DFT results

According to transition-state theory on optB88-vdW//r2SCAN+rVV10 (no better than guessing on published processes), the initial uptake of HfCl4 after the inhibitor isopropanol (100 Pa; a layer with a one-molecule gap in each cell wherever it stays) on bare W(110) vs. amorphous Si<sub>3</sub>N<sub>4</sub> (4.3 nm⁻² NH<sub>2</sub>, 4.3 nm⁻² NH) (precursor pressure at the surface 10 Pa) (remark: r2SCAN+rVV10 missed its lab check on sticking probabilities; first steps on ideal surfaces, not a film's selectivity; one patch of a glass that a learned potential made; the slab has a lower form; this approach missed its lab check on selectivity; uptake on Si3N4 is rough; uptake on W(110) is rough) has a log10 of the uptake rate ratio of W(110) to Si<sub>3</sub>N<sub>4</sub> at 150 °C of 0.0, a log10 of the uptake rate ratio of W(110) to Si<sub>3</sub>N<sub>4</sub> at 250 °C of 0.0 and a log10 of the uptake rate ratio of W(110) to Si<sub>3</sub>N<sub>4</sub> at 350 °C of -0.4.